When Ti replacing Hf paired with Ca replacing Hf in monoclinic HfO2 (No. 14) (charge -1, spin 1/2, about C1 symmetry, nucleus: O with 3 Hf at 2.15 to 2.18 Å and 1 O at 2.16 Å, with the most spin) is calculated with HSE (remark: this charge is never the stable one), the local p-channel spin population (PAW-sphere projection) is 0.487 electrons.